DFT results

* reaction HCl* → Cl* + H* on Si-terminated Mo3Si(110) precovered with 8.9 Cl per nm², lateral cell area: 1.35 nm²: rev-vdW-DF2 (remark: this method missed its lab check on clean surfaces' barriers; the layer rearranges into a higher form than its reference, and a lower one may exist) barrier height from the adsorbed reactant to the transition state 1.22 eV, activation energy of the reverse reaction from the separately adsorbed products 1.13 eV, TS energy vs. gas-phase reactant 1.02 eV
* interstitial nitrogen beneath the stepped Rh(211) surface, N in its lowest-energy position at depths up to 2.15 Å, 1.4 atoms nm⁻²: rev-vdW-DF2 maximum relaxation distance of any host atom 0.83 angstrom, lattice distortion energy of the host 1.32 eV
* MeCp adsorbed on Ir(100): r²SCAN+rVV10//rev-vdW-DF2 (remark: the same calculation in rev-vdW-DF2 missed its lab check) formation energy with CH4(g) and H2(g) as reference states 3.74 eV
* 4-atom Zn cluster on the Mo(110) surface, lowest-energy structure found, unreacted with the surface: r²SCAN+rVV10 (remark: this method missed its lab check) per-atom dissociation energy of the supported cluster into isolated adatoms 0.20 eV, single-atom removal energy, referenced to an isolated adatom on the surface 0.30 eV, energy per atom relative to the bulk metal -0.43 eV, mean adsorption energy per atom relative to free atoms (positive = exothermic) 2.11 eV, energy required to break up into separate 2- and 2-atom clusters on the surface 0.37 eV
* otherwise clean GaAs(001)–c(4 × 4)-α, reaction CH3* + H* → CH4(g) (recombinative desorption) at the two atoms of one dimer (Ga-CH3 and As-H), middle dimer in its block, cell area 1.28 nm²: rev-vdW-DF2//r²SCAN+rVV10 (remark: r2SCAN+rVV10 missed its lab check on barriers; the surface rearranged as it relaxed) forward reaction barrier, E_a,fwd 1.39 eV, E_b,rev referenced to the adsorbed products 1.91 eV
* ordered Hf0.5Zr0.5O2 in Pc, #7, Hf-site Al adjacent to interstitial H, polar orthorhombic phase, Hf and Zr in alternate (001) planes, charge -1, spin 1/2, about C1 symmetry, nucleus: Al with 6 O at 1.88 to 2.04 Å, part of the defect, 3.96 Å from the atom with the most spin: HSE06 (remark: this charge is never the stable one) ²⁷Al nuclear quadrupole coupling constant (NQCC) 3.22 MHz, asymmetry parameter of the electric-field-gradient (EFG) tensor 0.38, Voronoi atomic spin population ρ 0.000 electrons
* single titanium adatom at an A-type step, with its square microfacet, on Pt(111): transition-state theory on RPBE with PBEsol's prefactor (remark: the same calculation in r2SCAN+rVV10 missed its lab check on barriers) terrace hopping rate per path at 25 °C 2e+09 s⁻¹, terrace hopping rate per path at 100 °C 9.4e+09 s⁻¹, terrace hopping rate per path at 250 °C 5.3e+10 s⁻¹, terrace hopping rate per path at 400 °C 1.4e+11 s⁻¹
* Re substituted at the Ti position in non-crystalline Ti42Si8N50, mean value over the sites sampled: r²SCAN (remark: a learned potential made the glass) Re Bader charge 0.75 e, QTAIM atomic volume of Re 16.1 Å^3, Re magnetic moment 0 Bohr magnetons, NN distance around Re 2.03 angstrom
* NiSi2 in Fm-3m, #225, O bound to the Ni vacancy, O uptake from H2O with H2 evolution, at a site bordered by 2 Si, counting the cost of creating the vacancy by moving one Ni to its elemental phase: PBEsol on rescaled r²SCAN geometries (remark: not checked against measurements) energy of solution ΔE_sol (ZPE not included) 3.00 eV, impurity solution energy after r2SCAN zero-point correction 2.80 eV
* amorphous ternary oxide containing indium and gallium in a mole ratio of 3 to 1, In atom (neighbours O at 2.11, 2.14, 2.27, 2.28 and 2.37 Å; H at 1.84 Å; nearest metal Ga at 3.30 Å; 1.84 Å from the defect) at interstitial H (charge -1; as H on metal; nearest metals In at 1.8 Å, In at 2.1 Å, In at 2.8 Å, In at 2.9 Å and In at 3.5 Å): r²SCAN (remark: such values missed their lab check, which had only other elements; a learned potential made the glass; usually not the lowest form at this charge; the sign means little, as η is near 1) C_Q (e²qQ/h) of ¹¹⁵In 241 MHz, EFG tensor asymmetry 0.89
* m-ZrO2, Zr-site Mg adjacent to Zr-site Si, charge -2, C1 symmetry, local vibrational mode: the highest of 3: r²SCAN (remark: its lab check passed, but had no case like this; the structure may be metastable in r2SCAN) isotopic shift Δν in the harmonic approximation (³⁰Si relative to ²⁸Si at the Si atom of the defect) -10.6 cm-1, harmonic wavenumber shift Δν for ¹⁸O-for-¹⁶O substitution at one oxygen atom 1.64 Å from the defect's silicon -17.9 cm-1
* hexagonal GaN, Ga-site Hg, charge 0, spin 1/2, about Cs symmetry, nucleus: N with 3 Ga at 1.90 to 1.92 Å and 1 Hg at 2.18 Å, 3.59 Å from the atom with the most spin, mean of 2 alike: DD-PBE0 on HSE06 geometries a_iso(¹⁴N) 1.21 MHz, ¹⁴N dipolar HFCC A_dip (A∥ = A_iso + 2A_dip) 3.09 MHz, ¹⁴N NQCC 0.53 MHz, Voronoi atomic spin population ρ 0.055 electrons